Computed values

[PW91] TiGeO4 [Pmmm], +1% axial strain in the [100] direction: direction-averaged hole mass mh (harmonic mean) = 1.740 mₑ